1. Sn2PtS2Se4 [P3m1], neutral S vacancy (next to 3 Sn), 36-atom cell: N12-SX calculated maximum gap around the Fermi energy 1.078 eV, calculated E_gap (HOMO-LUMO) 1.078 eV
2. (110)-oriented W₃Mo₄ surface [C2/m], 4.3 Å thick film: r2SCAN workfunction 4.33 eV